Calculated properties

Within r²SCAN+U, FeTi₂O₆ (P4₂/mnm, no. 136) is found to have a net magnetic moment μ of 0.0 μB per atom.
Sc₂TiCoPd₈ (P4/mmm, no. 123) was studied in r²SCAN (remark: the magnetic order is undecided), where its net magnetic moment μ equals 0.2 μB per atom.